DFT results

- transition state for the gas-phase ligand-exchange reaction WF₆ + AlCl₃ → WClF₅ + AlCl₂F, singlet PES, step 2/2: ωB97X-D3(BJ) W–F distance (bond broken in the reaction) 2.16 Å, W-F Mayer bond order (bond broken by the reaction) 0.40, Al–Cl distance (bond broken in the reaction) 2.53 Å, Al-Cl Mayer bond order (bond broken by the reaction) 0.36, r_W–Cl (bond formed during the reaction) 2.37 Å, MBO of the W–Cl bond that forms in the reaction 0.91
- wz-GaN:Ca,Ta with 16.7% Ca and 8.33% Ta as percentages of all cation sites, stress-free, one quasi-random Ga36Ca8Ta4N48 cell: HSE06 (remark: not checked against measurements) clamped static relative permittivity perpendicular to the c axis 10.63, static dielectric tensor component ε<sub>33</sub> at fixed strain 12.30
- InMe3 adsorbed on Ru(0001), with a quarter layer of O in hcp hollows (2×2), coverage 0.99 per nm², intact: rev-vdW-DF2 (remark: at best metastable, as a reacted form is lower in r2SCAN+rVV10) shortest In-Ru bond length between adsorbate and surface 3.04 Å
- zinc-blende GaP (F-43m), P on Ga's site, in its lowest form at each charge: HSE06 (remark: not checked against measurements) defect level E(+2/+1) − E<sub>v</sub>, hydrostatic strain with ΔV/V₀ = -1.5% 1.114 eV, defect level E(+2/+1) − E<sub>v</sub>, hydrostatic strain with ΔV/V₀ = +1.5% 1.079 eV, (+2/+1) transition level above the valence band maximum under -2% biaxial (001) in-plane strain, for the lowest-energy orientation 1.020 eV, (+2/+1) transition level above the valence band maximum under +2% biaxial (001) in-plane strain, for the lowest-energy orientation 0.915 eV, (+2/+1) charge transition level above the VBM at -1% strain under uniaxial stress along [110], most favorable defect orientation 1.011 eV, (+2/+1) charge transition level above the VBM at +1% strain under uniaxial stress along [110], most favorable defect orientation 1.019 eV
- Si, H<sub>i</sub>–O<sub>i</sub> center, charge -1, atom: Si with 1 H at 1.63 Å, 1 O at 1.68 Å and 3 Si at 2.33 Å, 1.6 Å from the defect: HSE06 ΔSCF on r2SCAN geometries (remark: such values missed their lab check; one k-point can split like atoms by about 0.3 eV; the frozen core may make Si's shifts 10 to 20% too large; it gave Si-H's shift the wrong sign) Si 2p binding energy shift with respect to the pristine bulk -0.39 eV
- HfO2 (Pca21), N on O's site, on the 4a site with 3 Hf + 1 O neighbours at a mean 2.21 Å: HSE06 (remark: a charge may not be stable; the host's gap may be too narrow; not checked against measurements) E(3+/2+) - E<sub>VBM</sub> 1.58 eV, E<sub>CBM</sub> - E(3+/2+) 4.49 eV, E(2+/+) - E<sub>VBM</sub> 1.68 eV, E<sub>CBM</sub> - E(2+/+) 4.39 eV, E(+/0) - E<sub>VBM</sub> 1.79 eV, E<sub>CBM</sub> - E(+/0) 4.28 eV
- amorphous Si<sub>3</sub>N<sub>4</sub> with 4.3 NH<sub>2</sub> and 4.3 NH per 100 Å² of surface, reaction N-H* + MoO2Br2 → N-MoOBr2(OH)*, 1.16 nm² cell: r2SCAN+rVV10 (remark: not checked against measurements; its edge-sharing tetrahedra may be unusually reactive; one patch of a glass that a learned potential made; the product is barely a minimum; the slab has a lower form) reaction energy from the separated reactants to the adsorbed products -0.78 eV
- AlH(CH<sub>3</sub>)<sub>2</sub>(ads) on RuAl(100) with Al termination: rev-vdW-DF2 (remark: this method missed its lab check) adsorption energy (negative values indicate binding) -1.99 eV, E<sub>f</sub> [reference phases: Al(s), CH<sub>4</sub>(g), H<sub>2</sub>(g)] -0.20 eV
- a-SiO<sub>2</sub> with 4.1 Si-CH<sub>3</sub> groups/nm², etch step (*O)3Si(CH3) + HCl(g) → (*O)3SiCl + CH4(g) (HCl replacing CH3), at the Si that starts bonded to O at 1.62, O at 1.64, O at 1.67 and C at 1.85 Å, whose 1.85 Å bond breaks, 1.45 nm² cell: transition-state theory on HSE06-D3(BJ)//r2SCAN+rVV10 (remark: r2SCAN+rVV10 missed its lab check on barriers; may include the release of crowding strain; one patch of a glass that a learned potential made; one site of one small amorphous model) log10 of the reaction rate per free site in s⁻¹ from the gas phase at 1 Torr and 25 °C -25.9, log10 of the reaction rate per free site in s⁻¹ from the gas phase at 1 Torr and 250 °C -13.7, log10 of the reaction rate per free site in s⁻¹ from the gas phase at 1 Torr and 600 °C -7.1, common logarithm of the rate coefficient in s⁻¹ for crossing the barrier from the adsorbed state at 25 °C -21.6, common logarithm of the rate coefficient in s⁻¹ for crossing the barrier from the adsorbed state at 250 °C -7.3, common logarithm of the rate coefficient in s⁻¹ for crossing the barrier from the adsorbed state at 600 °C 0.2
- bare TiN(100), reaction C5H4N* + H2O → pyridine + OH* at a full inhibitor layer of pyridine (bound by pyridine → C5H4N* + ½ H2; 4.5 per nm²), 1.78 nm² cell: r2SCAN+rVV10 partial charge of the reacting C atom at the transition state from Bader analysis 0.17 e, partial charge of the reacting N atom at the transition state from Bader analysis -1.32 e, partial charge of the reacting O atom at the transition state from Bader analysis -1.21 e, partial charge of the reacting H atom at the transition state from Bader analysis 0.50 e
- amorphous InGaZnO<sub>4</sub>, O atom (bonded to 1 In, 1 Ga and 2 Zn; 3.39 Å from the defect) at an O vacancy holding one H (charge +1; as H on metal; the missing O was bonded to 1 In, 1 Ga and 1 Zn; nearest metals Ga at 1.7 Å, Zn at 2.1 Å, In at 2.3 Å, Zn at 2.8 Å and Zn at 3.0 Å): r2SCAN (remark: such values missed their lab check; a learned potential made the glass) C_Q(¹⁷O) -1.32 MHz, quadrupolar asymmetry parameter η<sub>Q</sub> 0.36
- F(ads) on Al-terminated gamma-TiAl(110): RPBE//rev-vdW-DF2 (remark: the same calculation in rev-vdW-DF2 missed its lab check) adsorption energy (negative values indicate binding) -4.86 eV, formation energy w.r.t. HF(g) + H<sub>2</sub>(g) -1.18 eV
- CCH<sub>2</sub>CH<sub>2</sub>CCCH<sub>2</sub>CHC(ads) → CCH<sub>2</sub>CH<sub>2</sub>C(ads) + CCH<sub>2</sub>CHC(ads) on Ir(211): harmonic transition-state theory on optB88-vdW//rev-vdW-DF2 (remark: the same calculation in rev-vdW-DF2 missed its lab check on barriers) log10 of the forward rate coefficient in s⁻¹ at 200 °C -2.0, log10 of the forward rate coefficient in s⁻¹ at 300 °C 0.6, log10 of the forward rate coefficient in s⁻¹ at 400 °C 2.4, log10 of the reverse rate constant in s⁻¹ at 300 °C, per site at unit coverages -2.4
- a-Al<sub>2</sub>SiO<sub>5</sub>, one H2 molecule: rev-vdW-DF2 on r2SCAN+rVV10 geometries (remark: not checked against measurements; a learned potential made the glass; in some cells counted from a lower form of the glass) median diffusion barrier over 5 cells (highest point on the lowest-barrier path through the glass, relative to the lowest-energy site) 1.25 eV
- amorphous mixed oxide of indium, gallium and zinc in the atomic proportions 1:2:1, O atom (bonded to 1 Ga and 2 Zn; 3.22 Å from the defect) at an O vacancy (charge +2; the missing O was bonded to 1 In and 2 Ga; nearest metals Ga at 2.1 Å, In at 2.4 Å, Ga at 2.5 Å, Ga at 3.2 Å and Ga at 3.4 Å): HSE06 on r2SCAN geometries (remark: such values missed their lab check; a learned potential made the glass) C_Q(¹⁷O) 3.95 MHz
- bare monoclinic HfO2(-111), top Hf atom (originally bonded to 6 O) carrying 3 CF3COO (the surface has 3 H on its O atoms), 1.31 nm² cell: r2SCAN+rVV10 (remark: a state may be metastable) Bader charge of the Hf atom 2.76 e, summed ligand Bader charge -2.35 e, outward displacement of the Hf atom 0.03 Å, shortest Hf-surface bond distance, d<sub>min</sub> 2.06 Å, no. of Hf-surface bonds left 5